First-principles data

Crystal; Symmetry; Theory; Result
V₆MoRh₅; P2/m; r²SCAN; ΔH_f -0.32 eV atom⁻¹
Ba₂MgS₃; Pnma; r²SCAN+rVV10; "effective mass of holes in the c direction 1.7 m0; a-axis hole mass m_h,a 1.9 m0; hole effective mass along the b axis 4.8 m0"